Simulation summary

Compound  Space group  Method  Result
CuBSeS  I2_12_12_1, no. 24  r²SCAN  Raman shift of the strongest line 597 cm⁻¹; percent area of the most intense Raman band 23; scattering efficiency per unit path length and solid angle of the strongest Raman peak 830 ×10⁻⁹ per cm per sr; total Raman scattering efficiency S 3600 ×10⁻⁹ per cm per sr; average electronic contribution to the dielectric constant 8.35
SrCl2·6H2O  P321, no. 150  r2SCAN+rVV10 and r2SCAN  Raman shift of the strongest line 3577 cm⁻¹; percent area of the most intense Raman band 37; scattering efficiency per unit path length and solid angle of the strongest Raman peak 120 ×10⁻⁹ per cm per sr; total Raman scattering efficiency S 320 ×10⁻⁹ per cm per sr; average electronic contribution to the dielectric constant 2.37
BiOS  I4/mmm, no. 139  r2SCAN+rVV10 and r2SCAN  Raman shift of the strongest line 127 cm⁻¹; percent area of the most intense Raman band 90; scattering efficiency per unit path length and solid angle of the strongest Raman peak 23000 ×10⁻⁹ per cm per sr; total Raman scattering efficiency S 25000 ×10⁻⁹ per cm per sr; average electronic contribution to the dielectric constant 8.90
PbO  Aem2  r2SCAN+rVV10 and r2SCAN  Raman shift of the strongest line 137 cm⁻¹; percent area of the most intense Raman band 44; scattering efficiency per unit path length and solid angle of the strongest Raman peak 1400 ×10⁻⁹ per cm per sr; total Raman scattering efficiency S 3100 ×10⁻⁹ per cm per sr; average electronic contribution to the dielectric constant 6.74
SrAg2SiSe2S2  C2, no. 5  r²SCAN  Raman shift of the strongest line 302 cm⁻¹; percent area of the most intense Raman band 34; scattering efficiency per unit path length and solid angle of the strongest Raman peak 1200 ×10⁻⁹ per cm per sr; total Raman scattering efficiency S 3700 ×10⁻⁹ per cm per sr; average electronic contribution to the dielectric constant 6.16
Fe2MnSi  Fm-3m, no. 225  r²SCAN  Raman shift of the strongest line 295 cm⁻¹
ordered Ga0.25Al0.75N  Pm, no. 6  r²SCAN  Raman shift of the strongest line 592 cm⁻¹; percent area of the most intense Raman band 14; scattering efficiency per unit path length and solid angle of the strongest Raman peak 19 ×10⁻⁹ per cm per sr; total Raman scattering efficiency S 130 ×10⁻⁹ per cm per sr; average electronic contribution to the dielectric constant 4.47
NaSm3SiS7  P63  r²SCAN  Raman shift of the strongest line 396 cm⁻¹; percent area of the most intense Raman band 26; scattering efficiency per unit path length and solid angle of the strongest Raman peak 330 ×10⁻⁹ per cm per sr; total Raman scattering efficiency S 1300 ×10⁻⁹ per cm per sr; average electronic contribution to the dielectric constant 6.30
Mg2CdZn2Se5  Imm2, no. 44  r2SCAN+rVV10 and r2SCAN  Raman shift of the strongest line 64 cm⁻¹; percent area of the most intense Raman band 21; scattering efficiency per unit path length and solid angle of the strongest Raman peak 37 ×10⁻⁹ per cm per sr; total Raman scattering efficiency S 180 ×10⁻⁹ per cm per sr; average electronic contribution to the dielectric constant 5.43
CaSnF6  Fm-3m, no. 225  r²SCAN  Raman shift of the strongest line 629 cm⁻¹; percent area of the most intense Raman band 63; scattering efficiency per unit path length and solid angle of the strongest Raman peak 29 ×10⁻⁹ per cm per sr; total Raman scattering efficiency S 45 ×10⁻⁹ per cm per sr; average electronic contribution to the dielectric constant 1.84
YPd2Sn  Fm-3m, no. 225  r²SCAN  Raman shift of the strongest line 53 cm⁻¹
Hf2TiNi4Sb4  I-42m, no. 121  r²SCAN  Raman shift of the strongest line 229 cm⁻¹; percent area of the most intense Raman band 24; scattering efficiency per unit path length and solid angle of the strongest Raman peak 1800 ×10⁻⁹ per cm per sr; total Raman scattering efficiency S 7600 ×10⁻⁹ per cm per sr; average electronic contribution to the dielectric constant 18.43
Zn2GaTaN4  Pmn2_1, no. 31  r²SCAN  Raman shift of the strongest line 816 cm⁻¹; percent area of the most intense Raman band 47; scattering efficiency per unit path length and solid angle of the strongest Raman peak 430 ×10⁻⁹ per cm per sr; total Raman scattering efficiency S 910 ×10⁻⁹ per cm per sr; average electronic contribution to the dielectric constant 5.99
Cd2Si2AsP3  C2  r²SCAN  Raman shift of the strongest line 85 cm⁻¹; percent area of the most intense Raman band 16; scattering efficiency per unit path length and solid angle of the strongest Raman peak 320 ×10⁻⁹ per cm per sr; total Raman scattering efficiency S 2000 ×10⁻⁹ per cm per sr; average electronic contribution to the dielectric constant 10.01
LaY7O12  C2/c  r²SCAN  Raman shift of the strongest line 360 cm⁻¹; percent area of the most intense Raman band 20; scattering efficiency per unit path length and solid angle of the strongest Raman peak 48 ×10⁻⁹ per cm per sr; total Raman scattering efficiency S 240 ×10⁻⁹ per cm per sr; average electronic contribution to the dielectric constant 3.79
orthorhombic Ba2P2O7  -  r²SCAN  Raman shift of the strongest line 1043 cm⁻¹; percent area of the most intense Raman band 25; scattering efficiency per unit path length and solid angle of the strongest Raman peak 38 ×10⁻⁹ per cm per sr; total Raman scattering efficiency S 150 ×10⁻⁹ per cm per sr; average electronic contribution to the dielectric constant 2.62
YNbRh2Sb2  Pmn2_1, no. 31  r²SCAN  Raman shift of the strongest line 243 cm⁻¹; percent area of the most intense Raman band 18; scattering efficiency per unit path length and solid angle of the strongest Raman peak 2500 ×10⁻⁹ per cm per sr; total Raman scattering efficiency S 14000 ×10⁻⁹ per cm per sr; average electronic contribution to the dielectric constant 16.75
BaGa2O4  Ama2, no. 40  r²SCAN  Raman shift of the strongest line 432 cm⁻¹; percent area of the most intense Raman band 21; scattering efficiency per unit path length and solid angle of the strongest Raman peak 46 ×10⁻⁹ per cm per sr; total Raman scattering efficiency S 220 ×10⁻⁹ per cm per sr; average electronic contribution to the dielectric constant 3.22
ordered Ga0.5Al0.5Te  P-6m2, no. 187  r2SCAN+rVV10 and r2SCAN  Raman shift of the strongest line 102 cm⁻¹; percent area of the most intense Raman band 91; scattering efficiency per unit path length and solid angle of the strongest Raman peak 6700 ×10⁻⁹ per cm per sr; total Raman scattering efficiency S 7400 ×10⁻⁹ per cm per sr; average electronic contribution to the dielectric constant 7.79
ordered ZnTe0.5Se0.5  P3m1, no. 156  r2SCAN+rVV10 and r2SCAN  Raman shift of the strongest line 157 cm⁻¹; percent area of the most intense Raman band 55; scattering efficiency per unit path length and solid angle of the strongest Raman peak 140 ×10⁻⁹ per cm per sr; total Raman scattering efficiency S 260 ×10⁻⁹ per cm per sr; average electronic contribution to the dielectric constant 7.07
GaAlO3  R32, no. 155  r²SCAN  Raman shift of the strongest line 674 cm⁻¹; percent area of the most intense Raman band 56; scattering efficiency per unit path length and solid angle of the strongest Raman peak 26 ×10⁻⁹ per cm per sr; total Raman scattering efficiency S 46 ×10⁻⁹ per cm per sr; average electronic contribution to the dielectric constant 3.50
K2PbO3  Cmc2_1, no. 36  r²SCAN  Raman shift of the strongest line 594 cm⁻¹; percent area of the most intense Raman band 32; scattering efficiency per unit path length and solid angle of the strongest Raman peak 350 ×10⁻⁹ per cm per sr; total Raman scattering efficiency S 1100 ×10⁻⁹ per cm per sr; average electronic contribution to the dielectric constant 3.43
La2N2S  C2/c, no. 15  r²SCAN  Raman shift of the strongest line 1052 cm⁻¹; percent area of the most intense Raman band 73; scattering efficiency per unit path length and solid angle of the strongest Raman peak 25000 ×10⁻⁹ per cm per sr; total Raman scattering efficiency S 35000 ×10⁻⁹ per cm per sr; average electronic contribution to the dielectric constant 8.39
BaSr5Te6  C2/m, no. 12  r2SCAN+rVV10 and r2SCAN  Raman shift of the strongest line 71 cm⁻¹; percent area of the most intense Raman band 21; scattering efficiency per unit path length and solid angle of the strongest Raman peak 5.0 ×10⁻⁹ per cm per sr; total Raman scattering efficiency S 24 ×10⁻⁹ per cm per sr; average electronic contribution to the dielectric constant 5.38